Within r2SCAN+rVV10, AlCl3 adsorbed on Si(111), with one H on each top Si atom (coverage 0.87 per nm², intact) (remark: not checked against measurements) is found to have an adsorption energy (against half a free Al2Cl6 molecule) of 0.10 eV.

Within RPBE-D3(0) on r2SCAN+rVV10 geometries, a single N2 molecule on suspended graphene with a one-ring hexavacancy whose 6 edge carbons are substituted by oxygen (remark: r2SCAN+rVV10 missed its lab check on the few such cases measured) is found to have an adsorption energy (in its physisorption well, negative if bound) of -0.128 eV.

one CO2 molecule on free-standing pristine hexagonal bilayer SiO2 was studied in HSE06-D3(BJ) on r2SCAN+rVV10 geometries (remark: r2SCAN+rVV10 missed its lab check on the few such cases measured), where its adsorption energy (in its physisorption well, negative if bound) equals -0.171 eV and its energy relative to the free gas (in its well within the opening) equals 0.237 eV.

Within r2SCAN+rVV10, AlMe2Cl adsorbed on chlorinated rutile TiO2(110), with 2.6 terminal Cl and 2.6 bridging Cl per nm² (coverage 0.87 per nm², intact) (remark: not checked against measurements; depends on the slab's thickness; at best metastable, as a reacted form is lower in r2SCAN+rVV10) is found to have an adsorption energy (against half a free [AlMe2Cl]2 molecule) of -0.98 eV.

AlMe2Cl adsorbed on hydroxylated monoclinic ZrO2(-111), with 4.5 bridging OH per nm² (coverage 0.75 per nm², intact) was studied in r2SCAN+rVV10 (remark: not checked against measurements; partly dissociated, with a bond stretched by over 18%; a bond of the surface opens), where its adsorption energy (against half a free [AlMe2Cl]2 molecule) equals -2.12 eV.

Al(CH3)3 on Ge(110) with every top-layer Ge atom capped by one H (coverage 0.74 per nm², intact) was studied in ωB97M-V//r2SCAN+rVV10 (remark: not checked against measurements), where its adsorption energy (against half a free Al2Me6 molecule) equals -0.02 eV.

Within r2SCAN+rVV10, AlMe3 adsorbed on TiN(111), with a full layer of NH in the places of the next N (coverage 1.08 per nm², intact) (remark: not checked against measurements; an idealized termination) is found to have an adsorption energy (against half a free Al2Me6 molecule) of -0.44 eV.

The reaction As2(g) → As2* (adsorption of a growth species) on clean Si(001)-2×1, with its top layer of Ge (2.36 nm² cell) was studied in r2SCAN+rVV10 (remark: not checked against measurements), where its adsorption energy (negative if bound) equals -3.03 eV.

Within HSE06-D3(BJ) on r2SCAN+rVV10 geometries, one CO molecule on free-standing monolayer h-BN with a ten-atom hole (two fused rings) whose 8 rim atoms each carry one H (the relaxed defect's two sides differ, and one is called the upper) (remark: r2SCAN+rVV10 missed its lab check on the few such cases measured) is found to have an adsorption energy (in its physisorption well on the upper side, negative if bound) of -0.148 eV.

AlCl3(ads) on surface-fluorinated α-phase Al2O3(0001) with 15.3 bridging F per 100 Å² (coverage 0.73 per nm², intact) was studied in rev-vdW-DF2//r2SCAN+rVV10 (remark: not checked against measurements), where its adsorption energy (against half a free Al2Cl6 molecule) equals 0.32 eV.

Within RPBE-D3//r2SCAN+rVV10, AlMe3 adsorbed on fluorinated β-Ga2O3(010), with 2.9 terminal F and 8.7 bridging F per nm² (coverage 0.73 per nm², intact) (remark: not checked against measurements; partly dissociated, with a bond stretched by over 18%; the surface is metastable, as it has a lower form; at best metastable, as a reacted form is lower in r2SCAN+rVV10) is found to have an adsorption energy (against half a free Al2Me6 molecule) of -1.25 eV.

AlMe2Cl adsorbed on β-Si3N4(0001) with 6.0 Cl and 6.0 NH per nm² (coverage 0.67 per nm², intact) was studied in rev-vdW-DF2//r2SCAN+rVV10 (remark: not checked against measurements; at best metastable, as a reacted form is lower in r2SCAN+rVV10), where its adsorption energy (against half a free [AlMe2Cl]2 molecule) equals 0.26 eV.

Within rev-vdW-DF2//r2SCAN+rVV10, the reaction As2(g) → As2* (adsorption of a growth species) on bare GaAs(111)B surface in its (2×2) phase (1.66 nm² cell) (remark: not checked against measurements; a bond of the slab itself opens) is found to have an adsorption energy (negative if bound) of -0.92 eV.

AlMe3 adsorbed on AlN(10-10), with one NH2 on each top Al and one H on each top N (coverage 1.08 per nm², intact) was studied in RPBE-D3//r2SCAN+rVV10 (remark: not checked against measurements), where its adsorption energy (against half a free Al2Me6 molecule) equals -0.91 eV.

Within rev-vdW-DF2 on r2SCAN+rVV10 geometries, one HF molecule on free-standing monolayer 1H-MoS2 with one S vacancy in the upper face (remark: r2SCAN+rVV10 missed its lab check on the few such cases measured) is found to have an adsorption energy (in its physisorption well on the upper side, negative if bound) of -0.202 eV.

Within ωB97M-V//r2SCAN+rVV10, AlMe3 adsorbed on GaN(10-10), with one F on each top Ga and one H on each top N (coverage 1.01 per nm², intact) (remark: not checked against measurements; at best metastable, as a reacted form is lower in r2SCAN+rVV10) is found to have an adsorption energy (against half a free Al2Me6 molecule) of -0.65 eV.

BH3 on an otherwise clean Cu(111) surface (coverage 1.14 per nm², intact) was studied in r2SCAN+rVV10 (remark: this method missed its lab check), where its adsorption energy (against half a free B2H6 molecule) equals -0.61 eV.

Within BEEF-vdW on rescaled rev-vdW-DF2 geometries, atomic P on the Al-terminated Al3Ta(110) surface (1.4 P atoms/nm², most stable site) (remark: the same calculation in rev-vdW-DF2 missed its lab check on pure metals) is found to have an adsorption energy (P taken from gaseous PH3 minus 3/2 H2, negative if exothermic) of -0.84 eV.

F(ads) on the (Al,Co)-terminated (110) face of CoAl (1.5 F atoms/nm², most stable site) was studied in rev-vdW-DF2 (remark: this method missed its lab check on pure metals), where its adsorption energy (F taken from gaseous HF minus ½ H2, negative if exothermic) equals -0.91 eV.

Within rev-vdW-DF2//r2SCAN+rVV10, AlMe2Cl adsorbed on fluorinated rutile GeO2(110), with 5.6 terminal F and 5.6 bridging F per nm² (coverage 0.93 per nm², intact) (remark: not checked against measurements; the gap nearly closes, so it's sensitive to the cell and method; depends on the slab's thickness; at best metastable, as a reacted form is lower in r2SCAN+rVV10) is found to have an adsorption energy (against half a free [AlMe2Cl]2 molecule) of -0.25 eV.

Within r2SCAN+rVV10, one Ar atom on free-standing graphene with a 21.8° tilt boundary of pentagons and heptagons (remark: r2SCAN+rVV10 missed its lab check on the few such cases measured) is found to have an adsorption energy (in its physisorption well, negative if bound) of -0.105 eV.

Within BEEF-vdW on rescaled rev-vdW-DF2 geometries, surface-bound atomic nitrogen on ruthenium (0001) (1.7 N atoms/nm², most stable site) (remark: the same calculation in rev-vdW-DF2 missed its lab check on pure metals) is found to have an adsorption energy (N taken from gaseous NH3 minus 3/2 H2, negative if exothermic) of -0.18 eV.

P(ads) on the (Ni,Si)-terminated (010) face of NiSi (axes b < a < c, 1.7 P atoms/nm², most stable site) was studied in rev-vdW-DF2 (remark: this method missed its lab check on pure metals), where its adsorption energy (P taken from gaseous PH3 minus 3/2 H2, negative if exothermic) equals -1.43 eV.

AlCl3 adsorbed on bare InP(110) (coverage 0.68 per nm², intact) was studied in r2SCAN+rVV10 (remark: this method missed its lab check), where its adsorption energy (against half a free Al2Cl6 molecule) equals -1.67 eV.